DFT results

| crystal | symmetry | theory | remark | electron band mass [m0] |
|---|---|---|---|---|
| AlBN3Sc | P3m1 | PBEsol | doubtful | 2.37 |